Simulation summary

Experimentally, bulk AgGaS2 (I-42d) has a band gap of 2.62 eV (298 K). With HSE06@PBE, we obtain for the chalcopyrite AgGaS2 (110) surface in I-42d, No. 122 (6.0 Å film) a calculated band gap of 2.72 eV.
With GGA-PBEsol, we obtain for a (111)-oriented surface of Ru-Ag compound RuAg2 in Fm-3m, No. 225 (3.6 Å film) a density of states at the Fermi energy of 0.863 states/eV per atom, a spin polarization P close to the Fermi level of -78.68 % and a highest spin moment of any atom of 1.812 μ_B.